DFT results

Calculations on Fe on La's site in hexagonal La2O3 (space group P-3m1) (charge 0, spin 5/2, about C3v symmetry) with HSE06 yield a summed spin population Σρ(Fe) of 4.19 electrons, a summed spin population Σρ(La) of 0.03 electrons and a summed spin population Σρ(O) of 0.78 electrons.

Calculations on Fe on the Ge site in rutile GeO$_2$ (charge -1, spin 5/2, about D2h symmetry) with HSE06 yield a summed spin population Σρ(Fe) of 4.31 electrons, a summed spin population Σρ(Ge) of 0.03 electrons and a summed spin population Σρ(O) of 0.66 electrons.

Calculations on Fe on the Zr site in monoclinic ZrO$_2$ (space group No. 14) (charge state -2, total spin 2, approximate point group C1) with HSE06 yield a summed spin population Σρ(Fe) of 3.74 electrons, a summed spin population Σρ(O) of 0.23 electrons and a summed spin population Σρ(Zr) of 0.02 electrons.

Calculations on Fe on the Ga site next to In on the Ga site in beta-Ga$_2$O$_3$ (space group No. 12) (charge +1, spin 2, on the Ga site with 6 O at a mean 2.00 Å and the Ga site with 6 O at a mean 2.00 Å, about C1 symmetry) with DD-PBE0 on HSE06 geometries (remark: the ground state is unsure) yield a summed spin population Σρ(Fe) of 3.67 electrons, a summed spin population Σρ(Ga) of 0.04 electrons, a summed spin population Σρ(In) of 0.00 electrons and a summed spin population Σρ(O) of 0.29 electrons.